According to r2SCAN meta-GGA, Rb2Cr2UO10 (space group #2) has a cell volume per atom of 18.0 Å³/atom.
According to r2SCAN+rVV10, Ag3IrBr8 (space group R-3m) has a cell volume per atom of 26.7 Å³/atom.